First-principles data

Experimentally, MnP4 (monoclinic 8-layer (8L), C2/c) has a density of 4.082 g/cm³ (298 K, X-ray density). According to PBEsol, MnP4 [I4/mmm] (started as I4/mmm) (remark: not the ground state) has a unit-cell edge length a of 5.365 Å, a length of lattice vector c of 4.951 Å, a density ρ of 4.168 g/cm³, a mean nearest-neighbour distance of 2.211 Å and a smallest separation between any manganese atom and another atom of 2.211 Å.

According to r2SCAN, Ge2Si [P3m1] has a unit-cell edge length a of 3.934 Å, a length of lattice vector c of 19.51 Å, a density ρ of 4.403 g/cm³, a mean nearest-neighbour distance of 2.411 Å, a shortest Si–X distance (X in the first shell) of 2.392 Å and a longest center-to-vertex distance in the Si coordination polyhedron of 2.418 Å.

At the rev-vdW-DF2 level, Ti2S3Se [P3m1] (+0.75% biaxial strain in the (0001) plane) shows a unit-cell edge length a of 3.441 Å, a length of lattice vector c of 11.48 Å, a density ρ of 3.820 g/cm³, a mean nearest-neighbour distance of 2.446 Å, a shortest Ti–X distance (X in the first shell) of 2.404 Å and a longest center-to-vertex distance in the Ti coordination polyhedron of 2.568 Å.

According to PBEsol, Sc3InGa2N6 [P3m1] has a unit-cell edge length a of 3.410 Å, a length of lattice vector c of 15.97 Å, a density ρ of 4.885 g/cm³ and a mean nearest-neighbour distance of 2.021 Å.

At the PBE level, TaRu3 [Pm-3m] shows a unit-cell edge length a of 3.897 Å, a density ρ of 13.59 g/cm³, a mean nearest-neighbour distance of 2.756 Å and a smallest separation between any ruthenium atom and another atom of 2.756 Å.

At the PBEsol level, FeCo3Ni3Ge [P4mm] shows a unit-cell edge length a of 3.515 Å, a length of lattice vector c of 6.952 Å, a density ρ of 9.305 g/cm³, a mean nearest-neighbour distance of 2.449 Å, a shortest Ge–X distance (X in the first shell) of 2.485 Å and a longest center-to-vertex distance in the Ge coordination polyhedron of 2.501 Å.

At the r2SCAN level, InAl2AsBi2 [Cm] shows a unit-cell edge length a of 14.65 Å, a b of 4.401 Å, a length of lattice vector c of 6.262 Å, a density ρ of 6.000 g/cm³, a mean nearest-neighbour distance of 2.603 Å and an angle β between the conventional lattice vectors a and c of 114.9 degrees.

According to PBE, ScPb2NbO6 [Pmm2] has a unit-cell edge length a of 4.013 Å, a b of 8.097 Å, a length of lattice vector c of 4.448 Å, a density ρ of 7.448 g/cm³, a mean nearest-neighbour distance of 2.041 Å and a shortest Nb–X distance (X in the first shell) of 1.807 Å.